Computed values

formula & case & method & remark & result \\
\hline
one Ni atom filling a single Si vacancy 5.1 Å beneath the Si/Ti-terminated (0001) facet of Ti5Si3 & - & r²SCAN+rVV10 on rescaled rev-vdW-DF2 geometries & the same calculation in rev-vdW-DF2 missed its lab check on pure metals; the slab may have a lower magnetic state & E_sub (Ni replacing Si, vs. solid Si and FM solid Ni) 1.76 eV \\
lone Mn adatom on 1.5% biaxially compressed Ir(111) & - & r²SCAN+rVV10 & - & shortest interatomic distance to Ir at the top of the lowest hopping barrier 2.46 Å; Δz from the clean surface's topmost atom, at the saddle point of the hop with the lowest activation energy 2.05 Å; Bader charge at the saddle point of the lowest-barrier hop 0.83 e; magnitude of the adatom's Hirshfeld magnetic moment (spin only) at the easiest hop's transition state 4.51 μB \\
N-incorporated SiO2 on the polar surfaces of 4H-SiC & Si atom (bonded to 1 H at 1.51 Å, 3 O at 1.66 to 1.76 Å and 1 N at 1.92 Å; bonded to the added H; 2.0 Å into the amorphous SiO2 from the interface at the Si face (0001) of 4H-SiC) at interstitial H (charge -1; 3.1 Å into the amorphous SiO2 from the interface at the Si face (0001) of 4H-SiC) in a stack & PBEsol ΔSCF on HSE06 geometries & atoms' shifts narrowly missed their lab check; one small model of the interface; the frozen core made Si's shifts 12% too large in test molecules & Si 2p chemical shift relative to the same atom in the absence of the defect -1.42 eV; initial-state term of ΔEB(Si 2p) relative to the same atom in the defect-free model -1.21 eV; screening part of the defect-induced Si 2p core-level shift (same atom, with vs. without the defect) -0.21 eV \\
Si0.5Ge0.5(100) 2×1 with a single H bonded to each dimer atom & etch step H(g) → H (on its neighbour Si), with the surface's Ge-Si parted (the first reaction of H• near the Ge-Si back bond of (*Si)2GeH2; once the site has reacted with 1 H2), near the site: one Si atom starts bonded to Si at 2.36, Ge at 2.38, Ge at 2.39, Ge at 2.40 Å, 1.22 nm² cell & rev-vdW-DF2//r²SCAN+rVV10 & not checked against measurements; its electronic state is in doubt; one random arrangement of the alloy & reaction energy with the separated reactants as the zero of energy -1.19 eV \\
an N vacancy near the interface of SiO2 on GaN(1-100) & 3.3 Å into the GaN from interface 1, at a site bonded to 4 Ga & hybrid DFT (HSE06) & one site in one model & total spin magnetisation in charge state -1 0.00 μB; minimum gallium–gallium separation across the vacancy in the -1 charge state 2.72 Å \\
Ru(EtCp)2 adsorbed on Al-terminated RuAl(100) precovered with 22.3 Ru per nm² & 1.61 nm² cell & rev-vdW-DF2 & an adsorbate's ring lies on the surface, and has nearly left its metal; it may split as it lands; the search may have missed a lower arrangement of the layer & shortest bond between an Ru atom of the adsorbate and an Ru atom of the surface 2.47 Å; closest C(ads)–Ru(surf) contact 2.10 Å; closest H(ads)–Ru(surf) contact 1.91 Å; longest carbon-carbon bond length in the adsorbate 1.53 Å; internal C-H bond length of the adsorbate 1.19 Å; d_max(Ru-C) within the adsorbate 2.11 Å \\
amorphous In-Ga-Zn oxide (In:Ga:Zn = 3:1:1) & O atom (bonded to 3 In and 1 Ga; 2.71 Å from the defect) at an O vacancy with one H 2.7 Å away (charge -1; as H on metal; the missing O was bonded to 4 In; the metals nearest to the vacant site are In at 1.9 Å, In at 2.3 Å, In at 2.6 Å, In at 2.7 Å and In at 2.8 Å) & LAK on r²SCAN geometries & such values missed their lab check; a learned potential made the glass; it may ionize in a larger cell; metals trap two of the electrons, and in HSE06 such forms are almost never as stable as charge +1 & oxygen-17 quadrupolar coupling C_Q -2.76 MHz \\
the reaction PF3* → PF2* + F* on Al-terminated Ni2Al3(10-11) & - & RPBE//rev-vdW-DF2 & no saddle, as the path falls straight to the products; further bonds break past the saddle; the top lies below the separated reactants or products & highest energy on the proposed pathway, relative to the vapour-phase reactant -1.25 eV \\